DFT results

Within rev-vdW-DF2//r²SCAN+rVV10, the reaction HfCpCl3 → C5H4Cl3Hf* + H* (by C-H scission; HfCpCl3 = trichloro(cyclopentadienyl)hafnium) on Pt(111) (clean surface) (1.07 nm² surface unit cell) (remark: r2SCAN+rVV10 missed its lab check on barriers; its electronic state is in doubt) is found to have a reaction barrier from the adsorbed state of 0.70 eV and an E_TS − E(separated reactants) of -0.78 eV. A Ga atom (bonded to 4 O at 1.83 to 1.89 Å) (the highest in coupling of 3 such) in indium gallium oxide (amorphous, 1 In per 5 Ga) (defect-free, melt-quenched sample 1) was studied in LAK on r²SCAN geometries (remark: such values missed their lab check; a learned potential made the glass), where its ⁷¹Ga NMR quadrupolar coupling parameter C_Q equals 17.7 MHz. Within r²SCAN on HSE06 geometries, F on C's site next to interstitial N in 4H-SiC (space group P63mc) (4H polytype, charge +1, spin 1/2, on the hexagonal site of C, about Cs symmetry, nucleus: Si with 4 C at 1.88 to 1.90 Å, 3.02 Å from the atom with the most spin, mean of 2 alike) (remark: a lower, rearranged state exists) is found to have a spin density integrated over the atom's Voronoi cell of 0.000 electrons. Within rev-vdW-DF2//r²SCAN+rVV10, the reaction Zr(acac)* + F* + Hacac(g) → Zr(acac)2* + HF(g) at a top Zr atom (originally bonded to 6 F) on β-ZrF4(100) surface (surface unit cell of 1.54 nm²) (remark: not checked against measurements; crowded by its periodic images) is found to have a reaction energy of the ligand's uptake of -0.13 eV. Within r²SCAN, Ni diffusing by the vacancy mechanism in WC (space group P-6m2) (W-site substitutional–vacancy pair, vacancy also on the W site) (remark: not checked against measurements) is found to have a vacancy–solute binding energy, positive for attraction of 0.55 eV. Within r²SCAN, non-polar orthorhombic (Pbcn) HfO2 with Ca on 6.25% of the cation sites and Mo on 6.25% of the cation sites (stress-free, one quasi-random Hf28Ca2Mo2O64 cell) (remark: not checked against measurements) is found to have a smallest of the three pseudocubic lattice parameters of 4.911 angstrom, a length of the middle pseudocubic axis of 5.229 angstrom and a longest cell edge in the pseudocubic setting of 5.759 angstrom. Within scalar-relativistic CCSD(T), an isolated Mg⁰–Sb⁰ atom pair (lowest-lying state found, central collision (b = 0), energy in the centre-of-mass frame) (remark: not checked against measurements; less sure, as one determinant describes the pair poorly; the basis may hold a barely bound electron too tightly) is found to have a closest-approach distance at 3000 eV of 0.355 angstrom. Within HSE06 on r²SCAN geometries, an O atom (bonded to 1 Ga and 3 Zn; 3.34 Å from the defect) at interstitial H (charge -1; as H on metal; nearest metals Zn at 1.7 Å, Zn at 1.9 Å, Ga at 2.4 Å, Ga at 3.2 Å and Zn at 3.3 Å) in gallium zinc oxide (amorphous, 1 Ga per 1 Zn) (remark: such values missed their lab check; a learned potential made the glass; usually not the lowest form at this charge) is found to have a C_Q(¹⁷O) of 4.14 MHz. an isolated Ar⁰–Cr⁰ atom pair (state: lowest found, energy reference: free atoms) was studied in scalar-relativistic ωB97M-V (remark: not checked against measurements), where its E_int at R = 1.1 Å equals 51.76 eV, its E_int at R = 1.2 Å equals 35.26 eV, its E_int at R = 1.3 Å equals 24.18 eV, its E_int at R = 1.4 Å equals 16.54 eV, its E_int at R = 1.5 Å equals 11.26 eV and its E_int at R = 1.6 Å equals 7.638 eV. OH adsorbed on fluorinated monoclinic ZrO2(-111), with 18.0 F per nm² (coverage 0.75 per nm², intact) was studied in r²SCAN+rVV10 (remark: the surface is metastable, as it has a lower form), where its length of the shortest adsorbate-to-surface O-Zr bond equals 2.27 angstrom, its shortest H···F hydrogen-bond distance (adsorbate O-H donor) equals 1.65 angstrom and its largest-magnitude change in O-H bond length on adsorption (signed) equals 0.017 angstrom. Within r²SCAN, an O atom (bonded to 1 In, 1 Ga and 1 Zn; 1.95 Å from the defect) at an O vacancy holding two H (charge +2; as one H on metal and a hydroxyl; the missing O was bonded to 3 In and 1 Zn; nearest metals In at 1.8 Å, Zn at 2.0 Å, In at 2.4 Å, In at 2.6 Å and Ga at 3.5 Å) in amorphous InGaZnO4 (remark: not checked against measurements; a learned potential made the glass; includes a lasting rearrangement of the glass; without the cell's charged background, about 0.2 eV higher per unit of positive charge; with the core hole its sign may differ) is found to have an initial-state O 1s core-level binding energy shift relative to the O average in the defect-free film of 0.13 eV and an initial-state O 1s core-level binding energy shift relative to the same atom in the defect-free structure of 0.35 eV. Within RPBE + defect scattering theory, an Al vacancy in AlPt (space group P213) (remark: not checked against measurements; only the initial slope, as a whole at.% may add far less; spin-orbit coupling would change it) is found to have a dilute-limit defect resistivity per at.% of 108 μΩ cm per at.%.